Simulation summary

compound, space group, system, method, cell volume per atom [Å^3/atom]
In2Al3P2Sb3, "R3m, #160", -, LDA, 26.9
LuF3, "Pm-3m, #221", initial space group R-3c, PET-OMat-S (machine-learned potential), 19.2
V2Ir3In, "P4/mmm, #123", -, PET-OMat-S (machine-learned potential), 15.0
Ca2NiPd, Fm-3m, -, HSEsol, 20.3